According to HSE, CdMg5Te2SSe3 (Pmm2) (remark: doubtful: the cell and its end members may not have kept one structure) has a ΔH_mix relative to Mg5CdS3Se3 (Pmm2) and Mg5CdTe3Se3 (Pmm2) of 16.08 meV atom⁻¹.